Relaxed structures from a DFT study of these cases, among others:
- the reaction 1/2 Br2(g) → Br(surface) on a rearranged form of bare C54-TiSi2(001), after adsorbing 0.6 Br per nm²
- the reaction Br(g) → Br(surface) on a rearranged form of bare C54-TiSi2(001), after adsorbing 0.6 Br per nm²
- the reaction HBr(g) → Br(surface) + 1/2 H2(g) on a rearranged form of bare C54-TiSi2(001), after adsorbing 0.6 Br per nm²
- the removal of one surface atom as Ti(g) on a rearranged form of bare C54-TiSi2(001), after adsorbing 0.6 Br per nm²
- the reaction 1/2 Br2(g) → Br(surface) on a rearranged form of bare C54-TiSi2(001), after adsorbing 3.8 Br per nm²
- the reaction Br(g) → Br(surface) on a rearranged form of bare C54-TiSi2(001), after adsorbing 3.8 Br per nm²
- the reaction HBr(g) → Br(surface) + 1/2 H2(g) on a rearranged form of bare C54-TiSi2(001), after adsorbing 3.8 Br per nm²
- the removal of one surface atom as TiBr(g) on a rearranged form of bare C54-TiSi2(001), after adsorbing 3.8 Br per nm²

They can include metastable forms and reference structures, such as a clean host or a free molecule. Learned potentials proposed many of the starting structures, and made any amorphous part.

The surface at one coverage (Br18Si64Ti32), relaxed in r2SCAN+rVV10 with the first 48 atoms held:
114
Lattice="12.5473 0 0 -1.763 12.492 0 0 0 26" pbc="T T F"
Si 4.962 0.254 2
Ti 2.242 0.781 2
Si 12.07 1.307 2
Si 9.447 1.816 2
Ti 6.727 2.342 2
Si 4.008 2.869 2
Si 1.384 3.377 2
Ti 11.212 3.904 2
Si 8.493 4.43 2
Si 5.869 4.939 2
Ti 3.15 5.465 2
Si 0.43 5.992 2
Si 10.354 6.5 2
Ti 7.634 7.027 2
Si 4.915 7.553 2
Si 2.292 8.062 2
Ti -0.428 8.588 2
Si 9.4 9.115 2
Si 6.776 9.623 2
Ti 4.057 10.15 2
Si 1.338 10.676 2
Si -1.286 11.184 2
Ti 8.542 11.711 2
Si 5.822 12.238 2
Ti 0 0 4.127
Si 9.828 0.527 4.127
Si 7.204 1.035 4.127
Ti 4.485 1.562 4.127
Si 1.765 2.088 4.127
Si 11.689 2.596 4.127
Ti 8.97 3.123 4.127
Si 6.25 3.65 4.127
Si 3.627 4.158 4.127
Ti 0.907 4.684 4.127
Si 10.735 5.211 4.127
Si 8.112 5.719 4.127
Ti 5.392 6.246 4.127
Si 2.673 6.773 4.127
Si 0.049 7.281 4.127
Ti 9.877 7.808 4.127
Si 7.158 8.334 4.127
Si 4.534 8.842 4.127
Ti 1.815 9.369 4.127
Si -0.905 9.896 4.127
Si 9.019 10.404 4.127
Ti 6.299 10.931 4.127
Si 3.58 11.457 4.127
Si 0.956 11.965 4.127
Si 1.699 5.873 6.14
Si 7.091 12.119 6.14
Si 7.991 2.131 6.241
Si -0.099 3.553 6.239
Si 0.836 8.377 6.241
Si 5.293 9.799 6.239
Si 3.545 0.556 6.265
Si 0.788 1.214 6.283
Ti 10.675 1.532 6.324
Si 5.376 2.592 6.311
Ti 2.646 3.224 6.333
Si 9.909 4.18 6.329
Ti 7.162 4.744 6.339
Si 4.614 5.183 6.278
Ti -0.866 6.197 6.31
Si 8.937 6.802 6.265
Si 6.18 7.46 6.283
Ti 3.52 7.778 6.324
Si 10.768 8.838 6.311
Ti 8.039 9.47 6.333
Si 2.754 10.426 6.329
Ti 0.007 10.99 6.339
Si 10.007 11.429 6.278
Ti 4.526 12.443 6.31
Si 3.097 5.441 8.012
Si 8.489 11.687 8.012
Si 0.82 4.549 8.103
Si 6.212 10.795 8.103
Si 1.52 0.248 8.267
Si 7.623 3.29 8.333
Si 6.912 6.494 8.267
Si 0.467 9.536 8.333
Si 5.711 1.295 8.361
Si 10.113 2.956 8.379
Si 11.104 7.541 8.361
Si 2.957 9.202 8.379
Ti 8.439 0.887 8.549
Si 3.265 1.864 8.459
Ti 9.316 5.504 8.525
Ti 1.284 7.132 8.549
Si 8.657 8.11 8.459
Ti 2.161 11.75 8.525
Ti 4.987 3.847 8.615
Ti 10.379 10.093 8.615
Si 11.532 4.57 9.546
Si 4.376 10.816 9.546
Br 0.004 0.222 10.074
Br 5.396 6.468 10.074
Br 2.973 3.113 10.469
Br 8.365 9.359 10.469
Br 8.797 0.705 10.905
Br 6.315 3.304 10.946
Br 1.642 6.951 10.905
Br -0.84 9.55 10.946
Br 8.838 5.634 11.042
Br 1.683 11.88 11.042
Br 11.93 3.834 11.608
Br 4.775 10.08 11.608
Ti 6.595 5.342 12.56
Ti -0.56 11.588 12.56
Br 4.333 5.166 13.205
Br 9.725 11.411 13.204
Br 1.607 1.292 13.314
Br 6.999 7.538 13.314
Br 7.705 4.028 14.128
Br 0.55 10.274 14.128

The surface at one coverage (Br18Si64Ti32), relaxed in r2SCAN+rVV10 with the first 48 atoms held:
114
Lattice="12.5473 0 0 -1.763 12.492 0 0 0 26" pbc="T T F"
Si 4.962 0.254 2
Ti 2.242 0.781 2
Si 12.07 1.307 2
Si 9.447 1.816 2
Ti 6.727 2.342 2
Si 4.008 2.869 2
Si 1.384 3.377 2
Ti 11.212 3.904 2
Si 8.493 4.43 2
Si 5.869 4.939 2
Ti 3.15 5.465 2
Si 0.43 5.992 2
Si 10.354 6.5 2
Ti 7.634 7.027 2
Si 4.915 7.553 2
Si 2.292 8.062 2
Ti -0.428 8.588 2
Si 9.4 9.115 2
Si 6.776 9.623 2
Ti 4.057 10.15 2
Si 1.338 10.676 2
Si -1.286 11.184 2
Ti 8.542 11.711 2
Si 5.822 12.238 2
Ti 0 0 4.127
Si 9.828 0.527 4.127
Si 7.204 1.035 4.127
Ti 4.485 1.562 4.127
Si 1.765 2.088 4.127
Si 11.689 2.596 4.127
Ti 8.97 3.123 4.127
Si 6.25 3.65 4.127
Si 3.627 4.158 4.127
Ti 0.907 4.684 4.127
Si 10.735 5.211 4.127
Si 8.112 5.719 4.127
Ti 5.392 6.246 4.127
Si 2.673 6.773 4.127
Si 0.049 7.281 4.127
Ti 9.877 7.808 4.127
Si 7.158 8.334 4.127
Si 4.534 8.842 4.127
Ti 1.815 9.369 4.127
Si -0.905 9.896 4.127
Si 9.019 10.404 4.127
Ti 6.299 10.931 4.127
Si 3.58 11.457 4.127
Si 0.956 11.965 4.127
Si 3.471 0.494 6.22
Si 9.939 4.176 6.218
Ti 7.22 4.701 6.237
Si 4.603 5.145 6.228
Si 1.761 5.675 6.25
Si 8.992 6.759 6.246
Si 10.781 8.829 6.248
Si 2.647 10.422 6.212
Si 7.001 12.195 6.209
Si 0.927 1.061 6.338
Ti 10.769 1.497 6.298
Si 5.509 2.648 6.255
Ti 2.766 3.077 6.338
Si 0.096 3.462 6.318
Ti -0.85 6.236 6.274
Si 6.327 7.27 6.297
Ti 3.627 7.79 6.349
Si 0.941 8.325 6.298
Ti 8.102 9.389 6.311
Si 5.515 9.926 6.29
Ti 0.033 10.923 6.315
Si 9.984 11.38 6.257
Ti 6.167 0.055 6.354
Si 8.036 2.073 6.397
Si 8.343 11.665 7.992
Si 3.296 5.635 8.062
Si 3.97 10.005 8.061
Si -0.571 4.659 8.236
Si 10.204 2.973 8.257
Si 11.073 7.617 8.308
Si 8.617 7.916 8.303
Si 7.729 3.561 8.407
Si 6.985 5.993 8.381
Ti 1.202 6.949 8.404
Si 0.257 9.405 8.379
Ti 2.148 11.646 8.432
Ti 9.486 5.443 8.474
Ti 6.01 8.604 8.501
Ti 10.224 10.041 8.54
Si -0.637 11.963 8.459
Si 11.728 0.773 8.622
Ti 5.056 3.887 8.57
Br 2.789 2.635 8.82
Br 5.899 0.616 8.947
Si 3.535 7.828 9.095
Si 5.177 6.297 9.744
Si 1.976 9.349 9.921
Br 0.699 5.128 10.197
Br 6.244 9.986 10.483
Br 0.672 12.308 10.489
Br 11.854 1.629 10.719
Ti 7.414 4.262 10.796
Br 9.919 10.072 10.919
Br 8.393 1.899 11.012
Br 9.653 5.463 11.036
Br 5.078 3.314 11.124
Br 6.302 6.498 11.779
Si 1.435 8.858 12.177
Br -0.416 7.686 12.48
Br 3.118 7.586 12.876
Br 6.067 0.075 12.954
Br 9.848 0.047 13.52
Br 7.688 3.858 13.534
Br 1.304 10.59 13.541
Ti 7.908 1.352 13.603
Br 7.609 1.438 15.934

The surface at one coverage (Br24Si64Ti32, net moment 0.6 μB), relaxed in r2SCAN+rVV10 with the first 48 atoms held:
120
Lattice="12.5473 0 0 -1.763 12.492 0 0 0 26" pbc="T T F"
Si 4.962 0.254 2
Ti 2.242 0.781 2
Si 12.07 1.307 2
Si 9.447 1.816 2
Ti 6.727 2.342 2
Si 4.008 2.869 2
Si 1.384 3.377 2
Ti 11.212 3.904 2
Si 8.493 4.43 2
Si 5.869 4.939 2
Ti 3.15 5.465 2
Si 0.43 5.992 2
Si 10.354 6.5 2
Ti 7.634 7.027 2
Si 4.915 7.553 2
Si 2.292 8.062 2
Ti -0.428 8.588 2
Si 9.4 9.115 2
Si 6.776 9.623 2
Ti 4.057 10.15 2
Si 1.338 10.676 2
Si -1.286 11.184 2
Ti 8.542 11.711 2
Si 5.822 12.238 2
Ti 0 0 4.127
Si 9.828 0.527 4.127
Si 7.204 1.035 4.127
Ti 4.485 1.562 4.127
Si 1.765 2.088 4.127
Si 11.689 2.596 4.127
Ti 8.97 3.123 4.127
Si 6.25 3.65 4.127
Si 3.627 4.158 4.127
Ti 0.907 4.684 4.127
Si 10.735 5.211 4.127
Si 8.112 5.719 4.127
Ti 5.392 6.246 4.127
Si 2.673 6.773 4.127
Si 0.049 7.281 4.127
Ti 9.877 7.808 4.127
Si 7.158 8.334 4.127
Si 4.534 8.842 4.127
Ti 1.815 9.369 4.127
Si -0.905 9.896 4.127
Si 9.019 10.404 4.127
Ti 6.299 10.931 4.127
Si 3.58 11.457 4.127
Si 0.956 11.965 4.127
Si 5.416 2.651 6.239
Ti 2.728 3.076 6.241
Si 4.419 5.087 6.203
Si 6.447 7.305 6.169
Si 5.289 9.787 6.189
Si 7.257 11.941 6.191
Ti 6.317 0.016 6.343
Si 3.572 0.409 6.311
Si 0.905 1.135 6.258
Ti 10.711 1.677 6.283
Si 8.04 2.01 6.272
Si -0.007 3.587 6.283
Si 9.906 4.387 6.314
Si 1.871 5.791 6.295
Si 8.924 6.713 6.312
Ti 3.673 7.71 6.338
Si 0.97 8.317 6.318
Ti 8.082 9.327 6.332
Ti -0.069 10.946 6.324
Si 9.776 11.445 6.251
Ti 7.186 4.613 6.369
Ti -0.862 6.272 6.361
Si 10.791 8.893 6.392
Si 2.789 10.398 6.397
Si 12.128 0.428 8.127
Si 4.218 1.91 8.17
Si 8.989 3.257 8.195
Si 1.374 3.365 8.249
Ti 9.107 0.676 8.302
Si 9.966 7.374 8.332
Si 1.563 11.02 8.306
Ti 6.68 2.318 8.444
Ti 3.244 5.196 8.476
Si 0.718 5.866 8.45
Ti 9.817 10.256 8.498
Ti 2.078 0.753 8.615
Ti 11.383 3.971 8.605
Ti -0.329 8.502 8.582
Br 6.139 4.849 8.83
Br 4.133 7.578 8.804
Br 7.539 9.18 8.904
Br 5.025 12.217 8.925
Si 9.628 5.53 9.875
Br 1.703 9.34 10.016
Si -0.713 6.378 10.187
Br 8.451 12.124 10.301
Ti 1.083 4.1 10.53
Br 11.111 9.918 10.547
Br 11.369 2.96 10.938
Br 3.434 4.832 10.973
Br 1.943 1.439 11.053
Br 7.369 2.334 11.095
Br 3.27 11.868 12.137
Si 8.895 5.466 12.204
Br 6.957 6.613 12.195
Si 0.093 6.373 12.45
Br 3.66 8.044 12.69
Si 6.64 2.288 13.282
Br 0.866 4.347 13.324
Br 6.595 11.361 13.418
Si 10.519 6.668 13.507
Si 1.637 7.83 13.555
Br 9.729 8.744 13.583
Br 4.612 3.032 13.692
Br 0.701 9.816 13.742
Si 4.719 12.472 13.683
Si 8.307 3.816 13.871
Br 10.018 2.509 14.436
Br 7.464 4.876 15.632
Br 10.842 6.058 15.627
Br 1.962 7.045 15.598
Br 3.905 12.111 15.695
